Simulation summary

compound & case & method & remark & ε$_{vert}$(+1 → 0) − E$_{VBM}$(monolayer WSe$_{2}$) [eV] & Franck-Condon relaxation energy in charge state 0 after the vertical transition from +1 [eV] & ε$_{vert}$(0 → +1) − E$_{VBM}$(monolayer WSe$_{2}$) [eV] & Franck-Condon relaxation energy in charge state +1 after the vertical transition from 0 [eV] & ΔQ between the relaxed geometries of charge states +1 and 0 [amu^½ Å] \\
\hline
W_Hf substitutional defect near the interface of amorphous HfO$_{2}$ on 1L WSe$_{2}$ & distance to interface 1 = 5.9 Å, in a-HfO$_{2}$, O coordination number 7 & HSE06+D3(BJ) & one site in one model; this method missed its lab check; includes rebonding & 1.73 & 1.14 & -0.39 & 0.98 & 16.6 \\